Calculated properties

r2SCAN run on alpha-Al2O3 in R-3c, La on Al's site next to interstitial O, charge 0, C1 symmetry finished: d(O–O) at the defect = 1.430 angstrom, net integrated spin magnetization = 0 Bohr magnetons